DFT results

CoRh4Al5 (P4/m) (at 5 GPa) was studied in PBE, where its density of states within about 0.2 eV of the Fermi level equals 0.286 states/eV per atom.
ZrPtSe4 (P-3m1) (+1.6% biaxial strain in the (0001) plane, other dimensions held) was studied in vdW-DF-cx, where its density of states within about 0.2 eV of the Fermi level equals 0.137 states/eV per atom.
LiDyPd4 (F-43m) (-0.75% isotropic strain within the (001) plane) was studied in PBEsol, where its density of states within about 0.2 eV of the Fermi level equals 3.239 states/eV per atom, its spin polarisation near the Fermi level equals -81.69 %, its largest spin moment on one atom equals 4.661 μB, its energy relative to the unstrained cell equals 0.639 meV/atom and its mean in-plane stress, positive in tension equals -0.953 GPa.
ordered Si0.5Ge0.5 (P6_3/mmc) was studied in AM05 (remark: doubtful), where its density of states within about 0.2 eV of the Fermi level equals 0.336 states/eV per atom.
Co3In2 (P-3m1) was studied in vdW-DF-cx (remark: not the ground state; doubtful), where its density of states within about 0.2 eV of the Fermi level equals 1.236 states/eV per atom.
CuInO2 (Cmc2_1) (at a pressure of 2.5 GPa) was studied in revTPSS, where its density of states within about 0.2 eV of the Fermi level equals 0.211 states/eV per atom.
Within PBE, Eu2SeTe (P4/mmm) (remark: doubtful) is found to have a density of states within about 0.2 eV of the Fermi level of 0.637 states/eV per atom and a spin polarisation near the Fermi level of 82.63 %.
Ag3Zn3AlSn (Pm) was studied in PBEsol (remark: doubtful), where its density of states within about 0.2 eV of the Fermi level equals 0.285 states/eV per atom.
Within PBEsol, D019 MoRh3 is found to have a density of states within about 0.2 eV of the Fermi level of 0.841 states/eV per atom.
Within LDA+SOC, GeTaCSn (P3m1) is found to have a density of states within about 0.2 eV of the Fermi level of 0.629 states/eV per atom.
Cu2Zn (I4/mmm) (at the lattice parameters of Ag2Zn) was studied in r²SCAN, where its density of states within about 0.2 eV of the Fermi level equals 0.318 states/eV per atom and its mean Fermi velocity equals 10.68 10⁵ m/s.
Within LDA, AuCuNiSn (Pmn2_1) (+1% [001] uniaxial strain, lateral dimensions fixed) is found to have a density of states within about 0.2 eV of the Fermi level of 0.470 states/eV per atom.
Within PBE, Zn2Bi (I4_1/amd) is found to have a density of states within about 0.2 eV of the Fermi level of 0.420 states/eV per atom.
Within PBEsol, IrCoAl2 (P4/mmm) (-1% uniaxial strain along [110]) is found to have a density of states within about 0.2 eV of the Fermi level of 0.323 states/eV per atom, a mean Fermi velocity of 3.818 10⁵ m/s, a spin polarisation near the Fermi level of 14.85 %, a largest spin moment on one atom of 0.221 μB, an energy relative to the unstrained cell of 1.406 meV/atom and a uniaxial stress, positive in tension of -3.431 GPa.
Within AM05, CoMnO3 (R-3) (+3% uniaxial strain along [0001]) is found to have a density of states within about 0.2 eV of the Fermi level of 0.548 states/eV per atom and a largest spin moment on one atom of 2.463 μB.
Within PBEsol, monoclinic WP2 (applied [010]–[001] shear of +2.25%) is found to have a density of states within about 0.2 eV of the Fermi level of 0.268 states/eV per atom, an energy relative to the unstrained cell of 1.865 meV/atom and a shear stress of 1.828 GPa.